Computed values

- 4H-SiC (P63mc), As on Si's site next to Be on Si's site, 4H polytype, charge 0, spin 1/2, on the hexagonal site of Si and the quasi-cubic site of Si, about C1 symmetry, nucleus: C with 1 Be at 1.82 Å and 3 Si at 1.84 to 1.86 Å, 3.2 Å from the atom with the most spin: DD-PBE0 on HSE06 geometries A$_{iso}$(¹³C) 9.87 MHz, anisotropic ¹³C HFC A$_{aniso}$ (A∥ = A$_{iso}$ + 2A_aniso) 6.35 MHz, local spin population from Voronoi analysis 0.057 electrons
- C (Fd$\bar{3}$m), Mg–vacancy pair (MgC–VC), charge -1, spin 3/2, about C2h symmetry, nucleus: C with 4 C at 1.53 to 1.55 Å, 2.41 Å from the atom with the most spin, mean of 4 alike, the higher in isotropic coupling's size of 2 such: r2SCAN on HSE06 geometries (remark: the ground state is unsure; in a test radical the isotropic part was over 25% off the all-electron value) A$_{iso}$(¹³C) 7.77 MHz, anisotropic ¹³C HFC A$_{aniso}$ (A∥ = A$_{iso}$ + 2A_aniso) 1.25 MHz